Computed values

At the DFT-r2SCAN level, BaNd2Mo4O16 (C2/c) shows an electron mass 4° off the a-axis of 6.4 mₑ, an effective electron mass in the b direction of 22 mₑ and an electron effective mass m_e* at 4° from the (001) normal of 36 mₑ.

According to r²SCAN+rVV10, CsKHfSe3 (C2/c) has an electron effective mass at 10° from [10−1] of 0.92 mₑ, an electron effective mass at 6° from [101] of 2.3 mₑ and an effective electron mass in the b direction of 2.5 mₑ.

According to r²SCAN+U, AmTiSiO5 (Cc) has an effective electron mass in the b direction of 14 mₑ and a conduction-band effective mass along a of 23 mₑ.

According to r²SCAN+rVV10, Rb2SnP2 (Ibam) has a m_e*[001] of 0.49 mₑ, a conduction-band effective mass along a of 2.4 mₑ and an effective electron mass in the b direction of 5.3 mₑ.

According to DFT-r2SCAN, Dy2HgO4 (C2/m) has an electron mass 16° off the a-axis of 0.77 mₑ, an effective electron mass in the b direction of 1.2 mₑ and an electron effective mass m_e* at 16° from the (001) normal of 3.3 mₑ.

At the DFT-r2SCAN level, Na2BeS2 (Ibam) shows a conduction-band effective mass along a of 0.32 mₑ, an effective electron mass in the b direction of 0.35 mₑ and a m_e*[001] of 0.36 mₑ.

According to r²SCAN+U, MgFe4(PO4)4 (P-1) has an electron effective mass at 5° from the normal to the ac plane of 39 mₑ.

At the r²SCAN+rVV10 level, RbSCN (Pnma) shows an effective electron mass in the b direction of 0.64 mₑ, a m_e*[001] of 0.66 mₑ and a conduction-band effective mass along a of 0.79 mₑ.